Calculated properties

Compound  Symmetry  System  Theory  Mean density of states in a window of roughly ±0.4 eV centred on E$_{F}$ [states/eV per atom]
Mo1 S3 Se1 Ta1  No. 156  Se-site Sb (Sb$_\text{Se}$) (next to 3 Ta), 1 of 6 replaced  HSE06+D3(BJ)  0.275